First-principles data

## lithium tin bismuth telluride LiSn₃BiTe₅ [R3m, #160]
N12 results
conduction-band effective mass: 0.22 m_0

## ordered Mg₀.₂₅Cd₀.₅Zn₀.₂₅Se [P3m1, #156]
r2SCAN meta-GGA results
conduction-band effective mass: 0.14 m_0